DFT results

formula	case	method	remark	result
P on Si's site near the interface of SiO2 on Si0.75Ge0.25(001) strained to Si	1.1 Å deep in the a-SiO<sub>2</sub> layer measured from interface 1, bonded to 4 O	TASK	one site in one model; the same calculation in HSE06 missed its lab check	transition level above valence band of Si0.75Ge0.25 (+1/-1) 0.69 eV
N on Si's site near the interface of pseudomorphic Si0.75Ge0.25 on Si(001)	at a depth of 7.9 Å in the Si<sub>0.75</sub>Ge<sub>0.25</sub> from interface 1	DFT (r2SCAN)	one site in one model; one charge is only metastable; the same calculation in HSE06 missed its lab check	transition level above valence band of Si0.75Ge0.25 (+1/0) -0.11 eV
O vacancy near the HfO<sub>2</sub>/SiO<sub>2</sub>/Si<sub>0.75</sub>Ge<sub>0.25</sub>(001) interface (Si<sub>0.75</sub>Ge<sub>0.25</sub> strained to Si)	a-SiO<sub>2</sub> region, distance d = 1.3 Å from interface 1, SiO<sub>2</sub> on the top Si<sub>0.75</sub>Ge<sub>0.25</sub>(001) face	hybrid DFT (HSE06)	one site in one model; one charge is only metastable; this method missed its lab check	transition level above valence band of Si0.75Ge0.25 (+2/0) -0.52 eV; transition level above valence band of Si0.75Ge0.25 (+1/0) -1.20 eV